DFT results

[RPBE ΔSCF on r2SCAN+rVV10 geometries] clean Mo(110), C atom (bonded to H and 2 C, and to Mo of the surface; C-C 1.43 to 1.45 Å, C-surface Mo 2.20 Å; one of 2 alike) of intact adsorbed SiPh(OMe)3, at a coverage of 0.65/nm² (remark: its lab check passed, but had no case like this): EB(C 1s) (EF = 0, calibrated to one experimental line) = 283.99 eV
[rev-vdW-DF2] amorphous InGaZnO4 with 6.9 OH/nm², band of the Si-H stretch of SiH2 bonded to N and O (the lower in wavenumber of 2 such; one mode per cell) at the reacting site before the step O-SiH2(NEt2)* + H2O → O-SiH2(OH)* + HNEt2 (earlier: SiH2(NEt2)2 binds at O-H and loses NEt2 as HNEt2), cell area 1.2 nm² (remark: such values missed their lab check in r2SCAN+rVV10; one small patch, and a learned potential made the glass): band position (harmonic approximation) = 2067 1/cm
[r2SCAN molecular dynamics] a-SiO2 bearing 4.1 Si–CH3 groups per nm², one impact of a neutral 15 eV Ar atom, θin = 0°, aimed 0.1 Å from the midpoint of the largest gap between the top atoms, along a line 1.83 Å from O 1.7 Å deeper than the top and 1.53 Å from O 2.5 Å deeper than the top, surface at 0 K (remark: not checked against measurements; one trajectory, not a mean; a learned potential made the glass): number of target bonds broken and not re-formed = 0.00
[DD-r2SCAN] germanium (Ge), S at a substitutional site next to an O interstitial (S_{Ge}–O_{i}), lowest-energy configuration for each charge state: lowest eigenvalue of the elastic dipole tensor in charge state +1, with the Fermi level at the VBM (positive for lattice expansion) = 1.0 eV, elastic dipole P_mid (intermediate eigenvalue, positive for outward expansion of the crystal), charge +1, EF = VBM = 7.5 eV, largest principal elastic dipole component, q = +1, Fermi level referenced to and set at the VBM (positive sign for lattice dilation) = 16.5 eV
[rev-vdW-DF2//r2SCAN+rVV10] (100) facet of HfF4, reaction Hf(NH2)* + 3 F* → Hf vacancy + HfF3(NH2)(g) at a top Hf atom (originally bonded to 6 F), 1.52 nm² surface cell (remark: not checked against measurements): etch product desorption energy = 3.13 eV
[HSE06-D3(BJ)//r2SCAN+rVV10] clean GaAs(001)-β2(2×4), reaction AsH2C(CH3)3(g) → AsHC(CH3)3* + H* (dissociative adsorption) at the two atoms of one dimer (bare As and bare As), the dimer is a top one, 2.55 nm² cell (remark: r2SCAN+rVV10 missed its lab check on barriers; a higher saddle may lie on the way): transition state energy with respect to the isolated reactants = 1.55 eV, reverse barrier = 0.53 eV
[r2SCAN meta-GGA] α-phase Ga2O3 (space group R-3c) with 6.25% of the Ga atoms replaced by Sb (2.6×10²¹ cm⁻³), neutral dopants in a periodic supercell, undoped r2SCAN lattice parameters, without SOC (remark: not checked against measurements): computed band gap Eg of the undoped host = 3.513 eV, computed gap between occupied and unoccupied bands of the doped supercell at the sampled k-points = 1.577 eV
[TASK on r2SCAN geometries] bulk GaP (F-43m) in which 1.56% of the phosphorus sites are occupied by silicon (impurity density 3.9×10²⁰ cm⁻³), neutral dopants in a periodic supercell, undoped r2SCAN lattice parameters, without SOC (remark: not checked against measurements): L-valley offset from the conduction band edge in the undoped material = 0.232 eV, dopant-induced change in the L-valley offset from the conduction band edge = 0.005 eV, Γ-valley offset from the conduction band edge in the undoped material = 0.797 eV, Δ(EΓ − Ec) of the Γ conduction valley on doping = -0.011 eV
[HSE06 on r2SCAN geometries] amorphous In-Ga-Zn oxide (In:Ga:Zn = 3:1:2), In atom (bonded to 6 O; 3.86 Å from the defect) at an O vacancy holding one H (charge +1; as H on metal; the missing O was bonded to 1 In and 2 Zn; nearest metals Zn at 1.9 Å, Zn at 2.0 Å, In at 2.1 Å, In at 3.3 Å and Ga at 3.4 Å) (remark: such values missed their lab check, which had only other elements; a learned potential made the glass): indium-115 quadrupolar coupling C_Q = -228 MHz
[r2SCAN on r2SCAN+rVV10 geometries] a-C:H with 36 at.% H (modeled as C96H54), reaction C=C + HBr → C(Br)-CH of one molecule with one C=C bond, typical C=C bond (1.32 Å) whose attacked C has 3 C neighbours and whose other C has 3 C neighbours angled at 116° and 126° to the bond (remark: not checked against measurements; the glass is a bond-switching model): pre-reaction complex (PRC) formation energy from the free gas molecule and the empty glass host = -0.04 eV
[RPBE//rev-vdW-DF2] elementary step SiH2I2* → SiH2I* + I* on the I-precovered (6.1 per nm²) Si-terminated NiSi2(111) surface, surface cell area 1.15 nm² (remark: it binds differently on the clean surface): transition-state destabilisation relative to the clean surface, both energies referenced to the gas (positive = less stable) = 1.21 eV
[RPBE//r2SCAN+rVV10] β-Si3N4(0001) slab capped with 6.0 OH/nm² and 6.0 NH/nm², etch step (*N)2Si(OH)2 + H2O(g) + H2O(g) → (*N)Si(OH)3 + *NH + H2O(g) (H2O breaking the Si-N back bond, with a second H2O as the proton's relay; once the site has reacted with 1 H2O; the site also has a dative bond to *NH2), 1.50 nm² surface cell (remark: r2SCAN+rVV10 missed its lab check on barriers; a better way to the gas may need less; a higher saddle may lie on the way; includes the relief of any strain from the step before; the saddle covers only part of the step; the surface is metastable, as it has a lower form): overall activation energy (maximum energy rise from any state to any later state, desorption included) = 1.68 eV
[RPBE] TiSi2 [Fddd], S on Si's site near Si on Ti's site, with a the shortest axis and c the longest (remark: not checked against measurements): formation energy relative to that of off-center S on Ti's site = -0.17 eV
[r2SCAN + one-dimensional multiphonon theory with HSE06 coupling] m-hafnium dioxide, N on the O site next to Ta on the Hf site (N_{O}–Ta_{Hf}), 4-coordinate O site, mean O–Hf bond length 2.20 Å, spin-only moments 1 μB (charge -1) and 2 μB (charge -2) (remark: the pair isn't bound at some charges; one charge would lose its carrier to a band; such values missed their lab check badly, and real capture can be far faster): electron-capture cross section of the -1 charge state at room temperature, direct multiphonon process = 4.4e-21 cm²
[harmonic transition-state theory on RPBE//rev-vdW-DF2] the reaction Ti(N(CH3)2)2Cl2* → Ti(N(CH3)2)2Cl* + Cl* on Al-terminated Al3Ti(110) precovered with 7.1 CH3 per nm², 1.4 nm² cell (remark: an adsorbed state may be short-lived; the layer has a lower arrangement that the search missed; the layer rearranges into a higher form than its reference, and a lower one may exist; the search may have missed a lower arrangement of the layer; the layer is metastable; only an estimate, as no saddle converged; may be too fast, as any rise to the separated fragments isn't counted; the reactant is unbound in this method, so this means little): base-10 logarithm of the forward reaction rate constant in s⁻¹ at 200 °C = -7.2, base-10 logarithm of the forward reaction rate constant in s⁻¹ at 300 °C = -3.9, base-10 logarithm of the forward reaction rate constant in s⁻¹ at 400 °C = -1.6
[PBE0-D3(BJ)/SMD//B3LYP-D4] aqueous Ge–Ge hydrolysis of the germanium model cluster Ge(GeH3)(OH)2–GeH3, direct reaction in pure water with 2 more waters included explicitly, no intermediate adduct (remark: this method missed its lab check; in ωB97M-V/SMD it lies below a neighboring minimum, so is no barrier from that side): TS2 free energy referenced to the free reactants (H-transfer step, T = 25 °C) = 117.7 kJ/mol